Simulation summary

1. Ir2Ni5Fe5 [C2/m, monoclinic]: r2SCAN modulus of the Ir atomic spin moment with SO coupling 0.56 μ_B, total spin magnetic moment with spin-orbit coupling 19.86 μB per formula unit
2. hexagonal rubidium hexafluoromanganate(IV): r2SCAN+U first-order pressure coefficient of the electronic gap 3.1 meV/GPa, computed band gap volume deformation potential -0.08 eV, computed V(∂E_g^dir/∂V) -0.06 eV, logarithmic volume derivative of the magnetic moment 0.03, K 25.6 GPa
3. C16H15 [P-1]: r2SCAN+rVV10 computed smallest valence-to-conduction band separation at the same k-point 1.15 eV
4. Mn12Dy2P7 [P-6, hexagonal]: r2SCAN Bader partial charge averaged over Dy sites 1.57 e, Bader partial charge averaged over Mn sites 0.58 e, Bader partial charge averaged over P sites -1.45 e